First-principles data

According to r²SCAN+D3(BJ), GeSiO<sub>4</sub> (Cc, #9) (remark: without LO-TO splitting) has a highest-frequency Γ mode without LO–TO splitting of 1165 1/cm.